First-principles data

When tetragonal B2 La1 P1 Rh2 (I4/mmm) is calculated with DFT (PBEsol), the lowest optical phonon at the zone centre (negative if imaginary) is -87.84 cm⁻¹. We ran AM05 on La4S4TeSe (C2/m) and found that its highest zone-centre vibration of the computed cell is 291.6 cm⁻¹ and its energy of mixing from La2S2Te and La2S2Se in the Immm structure is 8.418 meV/atom. When monoclinic Ga1 In1 V10 (C2/m) (+2% (100) biaxial strain) is calculated with DFT (PBEsol), the density of states within about 0.4 eV of the Fermi level is 1.066 states/eV per atom, the energy relative to the unstrained cell is 9.788 meV/atom and the mean in-plane stress, positive in tension is 5.146 GPa. When rhombohedral B1 In1 P1 Sb1 (R3m) is calculated with MACE-MPA-0+D3(BJ) (machine-learned potential) (remark: without LO-TO splitting), the top optical phonon is 548 cm⁻¹. When rhombohedral C1 Ge4 Si5 (R3m) (under uniaxial strain of -1% in the [0001] direction) is calculated with DFT (PBEsol), the lowest optical phonon at the zone centre (negative if imaginary) is 59.12 cm⁻¹. We ran optPBE-vdW on hexagonal K1 Li1 S1 (P-6m2) (remark: doubtful) and found that its hole mass (harmonic mean over directions) is 1.220 m_e. We ran TM on CdZrAg (P63/mmc) and found that its density of states within about 0.2 eV of the Fermi level is 0.470 states/eV per atom. When 2H-TaSe2 (+2.25% [1-100]/[0001] shear strain) is calculated with r2SCAN+D3(BJ)-ATM, the density of states within about 0.2 eV of the Fermi level is 0.783 states/eV per atom, the energy relative to the unstrained cell is 0.287 meV/atom and the shear stress is 0.180 GPa. We ran SCAN+rVV10 on YPtSn (P63mc) and found that its energy of formation is -1.3 eV per atom. When tetragonal In1 Mg2 Nb1 (P4/mmm) is calculated with r2SCAN+SOC, the density of states within about 0.2 eV of the Fermi level is 0.356 states/eV per atom and the mean Fermi velocity is 4.477 10⁵ m/s. When orthorhombic N1 O2 Sc1 Zn2 (Cmc21) is calculated with DFT (PBEsol), the volume is 12 Å³ per atom. We ran mBEEF on orthorhombic Al3 As1 B1 P3 (Pmm2) (+0.75% (001) biaxial strain) and found that its energy relative to the unstrained cell is 1.035 meV/atom and its mean in-plane stress, positive in tension is 1.239 GPa. We ran DFT-LDA on rhombohedral As1 Ga2 In2 Sb3 (R3m) and found that its density of states within about 0.2 eV of the Fermi level is 0.077 states/eV per atom. We ran r2SCAN meta-GGA on cubic Ni2 Sn1 (Fd-3m) and found that its lowest optical phonon at the zone centre (negative if imaginary) is -66.04 cm⁻¹. We ran r2SCAN meta-GGA on rhombohedral Cd1 Mn2 O6 Ti1 (R3) (remark: without LO-TO splitting) and found that its top optical phonon is 644 cm⁻¹. When rhombohedral As1 Ba3 H3 Mg3 Sb2 (R3) is calculated with r2SCAN meta-GGA, the mean electron mass is 0.37 electron masses.